Simulation summary

formula, symmetry, system, method, remark, highest phonon wavenumber at q = 0 (without LO–TO splitting) [cm^-1]
PN2F5, P1, 1.5 GPa, rVV10, without LO-TO splitting, 2320
AuSnSb2, Cmmm, 0.5 GPa, PBEsol, without LO-TO splitting, 142
Ag3Cd2BiO6, C2/m, -, r²SCAN, without LO-TO splitting, 579
NbWCuAl3, R3m, -, r²SCAN, without LO-TO splitting, 569
Lu4S3O4, Amm2, -, PBEsol, without LO-TO splitting, 574
BeCdGe2P4, I-4, -, HSE06, without LO-TO splitting, 531
B1 yttrium mononitride, -, shear strain of +3.6% between the [001] and [110] directions, PBEsol, without LO-TO splitting, 201
CaMgAgAuZn, C2221, -, PBEsol, without LO-TO splitting, 255